DFT results

| formula | system | method | remark | log rate (base 10, s⁻¹ per free site) with the gas at 1 Torr as the initial state, at 100 °C | log rate (base 10, s⁻¹ per free site) with the gas at 1 Torr as the initial state, at 200 °C | log rate (base 10, s⁻¹ per free site) with the gas at 1 Torr as the initial state, at 300 °C | log rate (base 10, s⁻¹ per free site) with the gas at 1 Torr as the initial state, at 400 °C | log10 of the rate constant in s⁻¹ from the adsorbed state at 100 °C | log10 of the rate constant in s⁻¹ from the adsorbed state at 200 °C |
|---|---|---|---|---|---|---|---|---|---|
| α-cristobalite SiO2(101) terminated by 4.9 non-geminal single silanol groups per nm² | reaction O-WCl4* + Si2H6 → O-WHCl3* + SiH2(SiH3)Cl (ligand swap with a co-reactant; following O-H* + WCl5 → O-WCl4* + HCl; the grafted W is bonded to one O and one OH of the surface), 1.63 nm² cell | transition-state theory on HSE06-D3(BJ)//r2SCAN+rVV10 with a ωB97M-V cluster correction | not checked against measurements; the reference surface relaxed to a lower form | -5.3 | -3.6 | -2.5 | -1.7 | -0.1 | 2.6 |